First-principles data

* ScMg2Ru in Immm, no. 71: r2SCAN ω_p 3.89 eV, √⟨v_F²⟩ 5.34 ×10⁵ m/s, resistivity–mean free path product (ρλ) 18.3 ×10⁻¹⁶ Ω m², minimum plasma energy ħω_p 2.89 eV, highest plasma frequency ω_p in any direction 4.52 eV, ρλ product along the best axis 15.4 ×10⁻¹⁶ Ω m²
* Sc2PtS in Cmcm: r2SCAN ω_p 3.87 eV, √⟨v_F²⟩ 4.67 ×10⁵ m/s, resistivity–mean free path product (ρλ) 17.2 ×10⁻¹⁶ Ω m², minimum plasma energy ħω_p 1.71 eV, highest plasma frequency ω_p in any direction 4.69 eV, ρλ product along the best axis 12.3 ×10⁻¹⁶ Ω m²
* PtCu4Si in C2/m: r2SCAN ω_p 6.14 eV, √⟨v_F²⟩ 7.18 ×10⁵ m/s, resistivity–mean free path product (ρλ) 10.1 ×10⁻¹⁶ Ω m², minimum plasma energy ħω_p 5.37 eV, highest plasma frequency ω_p in any direction 7.21 eV, ρλ product along the best axis 8.24 ×10⁻¹⁶ Ω m²
* Au2CuAl in Cm: r2SCAN ω_p 7.42 eV, √⟨v_F²⟩ 11.4 ×10⁵ m/s, resistivity–mean free path product (ρλ) 10.4 ×10⁻¹⁶ Ω m², minimum plasma energy ħω_p 6.83 eV, highest plasma frequency ω_p in any direction 7.72 eV, ρλ product along the best axis 9.49 ×10⁻¹⁶ Ω m²
* Ba2Pt6InGa in R-3m, no. 166: r2SCAN ω_p 2.40 eV, √⟨v_F²⟩ 5.11 ×10⁵ m/s, resistivity–mean free path product (ρλ) 46.1 ×10⁻¹⁶ Ω m², minimum plasma energy ħω_p 1.19 eV, highest plasma frequency ω_p in any direction 2.81 eV, ρλ product along the best axis 34.4 ×10⁻¹⁶ Ω m²
* Pt7Ga2Sn in I4/mmm, no. 139: r2SCAN ω_p 3.43 eV, √⟨v_F²⟩ 5.37 ×10⁵ m/s, resistivity–mean free path product (ρλ) 24.7 ×10⁻¹⁶ Ω m², minimum plasma energy ħω_p 2.74 eV, highest plasma frequency ω_p in any direction 3.73 eV, ρλ product along the best axis 21.1 ×10⁻¹⁶ Ω m²
* Y2NiIn8 in P4/mmm, no. 123: r2SCAN ω_p 4.87 eV, √⟨v_F²⟩ 7.33 ×10⁵ m/s, resistivity–mean free path product (ρλ) 16.3 ×10⁻¹⁶ Ω m², minimum plasma energy ħω_p 3.59 eV, highest plasma frequency ω_p in any direction 5.39 eV, ρλ product along the best axis 13.6 ×10⁻¹⁶ Ω m²
* Au8Zn2Ga in C2/m: r2SCAN ω_p 6.63 eV, √⟨v_F²⟩ 10.4 ×10⁵ m/s, resistivity–mean free path product (ρλ) 12.3 ×10⁻¹⁶ Ω m², minimum plasma energy ħω_p 6.10 eV, highest plasma frequency ω_p in any direction 6.96 eV, ρλ product along the best axis 11.1 ×10⁻¹⁶ Ω m²
* La6IrSe3S2 in C2/m, no. 12: r2SCAN+rVV10 ω_p 2.31 eV, √⟨v_F²⟩ 3.29 ×10⁵ m/s, resistivity–mean free path product (ρλ) 33.3 ×10⁻¹⁶ Ω m², minimum plasma energy ħω_p 1.95 eV, highest plasma frequency ω_p in any direction 2.80 eV, ρλ product along the best axis 24.7 ×10⁻¹⁶ Ω m²
* Ti3C2Sb in P63/mmc: r2SCAN ω_p 4.61 eV, √⟨v_F²⟩ 5.25 ×10⁵ m/s, resistivity–mean free path product (ρλ) 13.3 ×10⁻¹⁶ Ω m², minimum plasma energy ħω_p 2.71 eV, highest plasma frequency ω_p in any direction 5.31 eV, ρλ product along the best axis 10.1 ×10⁻¹⁶ Ω m²
* Zr4P3S in R-3m, no. 166: r2SCAN ω_p 4.94 eV, √⟨v_F²⟩ 6.34 ×10⁵ m/s, resistivity–mean free path product (ρλ) 13.6 ×10⁻¹⁶ Ω m², minimum plasma energy ħω_p 3.21 eV, highest plasma frequency ω_p in any direction 5.60 eV, ρλ product along the best axis 10.7 ×10⁻¹⁶ Ω m²
* Y3In2Al4 in C2/m: r2SCAN ω_p 3.67 eV, √⟨v_F²⟩ 5.57 ×10⁵ m/s, resistivity–mean free path product (ρλ) 22.4 ×10⁻¹⁶ Ω m², minimum plasma energy ħω_p 3.33 eV, highest plasma frequency ω_p in any direction 4.07 eV, ρλ product along the best axis 19.1 ×10⁻¹⁶ Ω m²
* Ba3IrIn2 in C2/c, no. 15: r2SCAN ω_p 2.07 eV, √⟨v_F²⟩ 2.90 ×10⁵ m/s, resistivity–mean free path product (ρλ) 35.9 ×10⁻¹⁶ Ω m², minimum plasma energy ħω_p 1.38 eV, highest plasma frequency ω_p in any direction 2.90 eV, ρλ product along the best axis 20.0 ×10⁻¹⁶ Ω m²
* Bi2SbAs in R-3m, no. 166: r2SCAN+rVV10 ω_p 2.41 eV, √⟨v_F²⟩ 6.90 ×10⁵ m/s, resistivity–mean free path product (ρλ) 67.9 ×10⁻¹⁶ Ω m², minimum plasma energy ħω_p 2.30 eV, highest plasma frequency ω_p in any direction 2.46 eV, ρλ product along the best axis 65.4 ×10⁻¹⁶ Ω m²
* Ag3InSn2 in Cmcm, no. 63: r2SCAN ω_p 5.98 eV, √⟨v_F²⟩ 10.2 ×10⁵ m/s, resistivity–mean free path product (ρλ) 14.9 ×10⁻¹⁶ Ω m², minimum plasma energy ħω_p 5.84 eV, highest plasma frequency ω_p in any direction 6.10 eV, ρλ product along the best axis 14.1 ×10⁻¹⁶ Ω m²
* Y3Ag4Ga4 in Immm: r2SCAN ω_p 4.13 eV, √⟨v_F²⟩ 5.58 ×10⁵ m/s, resistivity–mean free path product (ρλ) 17.1 ×10⁻¹⁶ Ω m², minimum plasma energy ħω_p 2.62 eV, highest plasma frequency ω_p in any direction 5.46 eV, ρλ product along the best axis 10.6 ×10⁻¹⁶ Ω m²
* CaSc2Mg in P4mm: r2SCAN ω_p 2.62 eV, √⟨v_F²⟩ 3.10 ×10⁵ m/s, resistivity–mean free path product (ρλ) 23.5 ×10⁻¹⁶ Ω m², minimum plasma energy ħω_p 2.04 eV, highest plasma frequency ω_p in any direction 2.87 eV, ρλ product along the best axis 20.6 ×10⁻¹⁶ Ω m²
* SrAu3In6 in P21/m, no. 11: r2SCAN ω_p 4.24 eV, √⟨v_F²⟩ 6.38 ×10⁵ m/s, resistivity–mean free path product (ρλ) 18.9 ×10⁻¹⁶ Ω m², minimum plasma energy ħω_p 3.21 eV, highest plasma frequency ω_p in any direction 5.59 eV, ρλ product along the best axis 11.2 ×10⁻¹⁶ Ω m²
* Y3SiS2 in Immm, no. 71: r2SCAN ω_p 4.06 eV, √⟨v_F²⟩ 7.39 ×10⁵ m/s, resistivity–mean free path product (ρλ) 22.7 ×10⁻¹⁶ Ω m², minimum plasma energy ħω_p 3.70 eV, highest plasma frequency ω_p in any direction 4.46 eV, ρλ product along the best axis 20.1 ×10⁻¹⁶ Ω m²
* TiNi2Ga5 in I4/mmm, no. 139: r2SCAN ω_p 3.62 eV, √⟨v_F²⟩ 5.02 ×10⁵ m/s, resistivity–mean free path product (ρλ) 20.2 ×10⁻¹⁶ Ω m², minimum plasma energy ħω_p 2.55 eV, highest plasma frequency ω_p in any direction 4.05 eV, ρλ product along the best axis 16.5 ×10⁻¹⁶ Ω m²
* ScTiAs in P4/nmm, no. 129: r2SCAN ω_p 2.43 eV, √⟨v_F²⟩ 2.23 ×10⁵ m/s, resistivity–mean free path product (ρλ) 20.4 ×10⁻¹⁶ Ω m², minimum plasma energy ħω_p 1.69 eV, highest plasma frequency ω_p in any direction 2.73 eV, ρλ product along the best axis 16.5 ×10⁻¹⁶ Ω m²
* MnPd2Te2 in Ibam, no. 72: r2SCAN ω_p 2.95 eV, √⟨v_F²⟩ 4.36 ×10⁵ m/s, resistivity–mean free path product (ρλ) 26.8 ×10⁻¹⁶ Ω m², minimum plasma energy ħω_p 1.96 eV, highest plasma frequency ω_p in any direction 3.51 eV, ρλ product along the best axis 20.3 ×10⁻¹⁶ Ω m²
* YMgIr4 in F-43m, no. 216: r2SCAN ω_p 3.49 eV, √⟨v_F²⟩ 3.12 ×10⁵ m/s, resistivity–mean free path product (ρλ) 13.4 ×10⁻¹⁶ Ω m²
* Zr2Nb3Ge4 in P21/c, no. 14: r2SCAN ω_p 3.18 eV, √⟨v_F²⟩ 4.48 ×10⁵ m/s, resistivity–mean free path product (ρλ) 22.8 ×10⁻¹⁶ Ω m², minimum plasma energy ħω_p 2.98 eV, highest plasma frequency ω_p in any direction 3.44 eV, ρλ product along the best axis 20.1 ×10⁻¹⁶ Ω m²
* Ir3CuGa4 in I4/mmm, no. 139: r2SCAN ω_p 3.99 eV, √⟨v_F²⟩ 6.45 ×10⁵ m/s, resistivity–mean free path product (ρλ) 21.8 ×10⁻¹⁶ Ω m², minimum plasma energy ħω_p 3.14 eV, highest plasma frequency ω_p in any direction 4.35 eV, ρλ product along the best axis 18.4 ×10⁻¹⁶ Ω m²
* Pt3AgB in C2/m, no. 12: r2SCAN ω_p 5.30 eV, √⟨v_F²⟩ 6.85 ×10⁵ m/s, resistivity–mean free path product (ρλ) 13.2 ×10⁻¹⁶ Ω m², minimum plasma energy ħω_p 5.02 eV, highest plasma frequency ω_p in any direction 5.72 eV, ρλ product along the best axis 11.5 ×10⁻¹⁶ Ω m²
* La2Mg4CoCu in Amm2, no. 38: r2SCAN ω_p 2.25 eV, √⟨v_F²⟩ 2.92 ×10⁵ m/s, resistivity–mean free path product (ρλ) 31.0 ×10⁻¹⁶ Ω m², minimum plasma energy ħω_p 1.75 eV, highest plasma frequency ω_p in any direction 2.46 eV, ρλ product along the best axis 25.1 ×10⁻¹⁶ Ω m²
* L12 hafnium trialuminide: r2SCAN ω_p 7.38 eV, √⟨v_F²⟩ 9.48 ×10⁵ m/s, resistivity–mean free path product (ρλ) 9.00 ×10⁻¹⁶ Ω m²
* CaCo2Si3 in Cmcm, no. 63: r2SCAN ω_p 3.26 eV, √⟨v_F²⟩ 4.34 ×10⁵ m/s, resistivity–mean free path product (ρλ) 20.6 ×10⁻¹⁶ Ω m², minimum plasma energy ħω_p 3.10 eV, highest plasma frequency ω_p in any direction 3.47 eV, ρλ product along the best axis 18.1 ×10⁻¹⁶ Ω m²
* Cu2MgAsSe4 in I-42m, no. 121: r2SCAN ω_p 1.77 eV, √⟨v_F²⟩ 2.62 ×10⁵ m/s, resistivity–mean free path product (ρλ) 42.8 ×10⁻¹⁶ Ω m², minimum plasma energy ħω_p 1.55 eV, highest plasma frequency ω_p in any direction 1.87 eV, ρλ product along the best axis 37.1 ×10⁻¹⁶ Ω m²
* Mg3Ga4Al7 in C2/m, no. 12: r2SCAN ω_p 5.16 eV, √⟨v_F²⟩ 7.86 ×10⁵ m/s, resistivity–mean free path product (ρλ) 15.6 ×10⁻¹⁶ Ω m², minimum plasma energy ħω_p 3.92 eV, highest plasma frequency ω_p in any direction 6.48 eV, ρλ product along the best axis 10.7 ×10⁻¹⁶ Ω m²
* Y2Rh3Ga5 in Ibam: r2SCAN ω_p 2.51 eV, √⟨v_F²⟩ 3.45 ×10⁵ m/s, resistivity–mean free path product (ρλ) 28.8 ×10⁻¹⁶ Ω m², minimum plasma energy ħω_p 2.25 eV, highest plasma frequency ω_p in any direction 2.63 eV, ρλ product along the best axis 25.9 ×10⁻¹⁶ Ω m²